## Ir3Se8 (R-3)
RPBE results
remark: −1.67 eV on another face
adsorption energy of H less that of O by RPBE: -2.59 eV

## CaPt5As (R-3)
RPBE results
adsorption energy of H less that of O by RPBE: -1.24 eV